First-principles data

[DFT-HSE06] In3Al4P4As3 (space group R3m), at 6 GPa: calculated E_gap = 1.1 eV
[DFT-r2SCAN] Fe₂C (space group I4/mcm): electronic density of states near the Fermi level (within about 0.2 eV) = 0.694 states/eV per atom, spin polarization P close to the Fermi level = -7.78 %, largest local magnetic moment (spin contribution) = 2.453 μ_B
[DFT-r2SCAN] HfWN2 (space group P-6), +0.8% biaxial strain in the (10-10) plane: lattice constant c = 5.873 angstrom, D_calc = 13.94 g cm⁻³, mean nearest-neighbour (NN) spacing = 2.093 angstrom, shortest bond length from Hf to its first coordination sphere = 2.098 angstrom, longest Hf–X distance (X = first-shell neighbor) = 2.227 angstrom, ε_zz (z normal to the (101̄0) plane) = -0.570 %
[DFT-PBEsol] AgHg₂InS₄ (space group Cm): cell volume per atom = 25 Å³/atom
[DFT-PBEsol] RhNi₃ (space group Pmmn): cell volume per atom = 11 Å³/atom
[DFT-r2SCAN] TaPd₇ (space group I4/mmm): electronic density of states near the Fermi level (within about 0.2 eV) = 0.407 states/eV per atom
[DFT-HSE06] CrPt₅ (space group Pm), +1.2% [010] uniaxial strain: cell volume per atom = 15 Å³/atom
[MS-PBEl] Rh3Al4 (space group R-3m): electronic density of states near the Fermi level (within about 0.2 eV) = 0.479 states/eV per atom
[PBEsol+DMFT] Co₄Rh (space group I4/m), at 4 GPa: maximum dynamically screened moment of a d shell in the paramagnetic state = 0.649 μ_B, largest instantaneous d-electron local moment = 1.607 μ_B, ratio of the quasiparticle effective mass to the band mass = 1.991
[EAM (force field)] FeCo₁₀Ni (space group Pmm2), at 15 GPa: cell volume per atom = 10 Å³/atom
[PET-OMat-S (machine-learned potential)] Rh₃Ni₃Ru₂Al₈ (space group P4/mmm), P4/mmm site ordering, fraction of unlike pairs = 50%: cell volume per atom = 13 Å³/atom
[DFT-r2SCAN] Ni₂Cu₃ (space group Immm): cell volume per atom = 11 Å³/atom